formula	case	functional	remark	result
C-doped InN (P63mc, 1.39% of In sites substituted, 4.5×10²⁰ cm⁻³)	dopants neutral and periodically arranged, cell fixed at undoped r2SCAN, Wyckoff site symmetry m, no SOC	r²SCAN	the same calculation in HSE06 missed its lab check	Moss–Burstein shift from rigid-band filling of the pure host to the same electron concentration 1.357 eV; optical effective mass m*_opt from rigidly filling the undoped host's conduction band with as many electrons 0.334 m₀; unscreened intraband plasma energy ħω_p of the dopant-free host with the Fermi level rigidly shifted to the same electron density 1.36 eV
ZnO (hexagonal, P63mc) with 2.78% V occupancy on the Zn site (1.2×10²¹ cm⁻³)	neutral dopants arranged periodically, fixed undoped r2SCAN cell, without spin-orbit interaction	r²SCAN	the same calculation in HSE06 missed its lab check	Moss–Burstein shift from rigid-band filling of the pure host to the same electron concentration 1.353 eV; optical effective mass m*_opt from rigidly filling the undoped host's conduction band with as many electrons 0.470 m₀; unscreened intraband plasma energy ħω_p of the dopant-free host with the Fermi level rigidly shifted to the same electron density 1.86 eV
Sb-site-doped InSb (F-43m) with 9.0×10²⁰ Si atoms per cm³ (6.25% of that sublattice)	without spin-orbit coupling, r2SCAN+rVV10 cell size and shape kept as before doping, periodically spaced neutral dopants	LAK on r²SCAN geometries	the same calculation in HSE06 missed its lab check	doping-induced increase in optical bandgap 0.594 eV; free-hole optical mass m_opt 0.409 m₀; unscreened Drude plasma energy 1.74 eV
In-site-doped InSb (F-43m) with 4.5×10²⁰ Sn atoms per cm³ (3.12% of that sublattice)	without spin-orbit coupling, r2SCAN+rVV10 cell size and shape kept as before doping, periodically spaced neutral dopants	HSE06 on r²SCAN geometries	this method missed its lab check; the sampled k-points may miss some valleys	blue shift of the absorption edge of the undoped host at the same electron concentration in jellium 1.028 eV; electron optical mass in the jellium-doped pure host at equal carrier density 0.176 m₀; unscreened plasma frequency of the undoped host with the same number of electrons in a jellium background 1.88 eV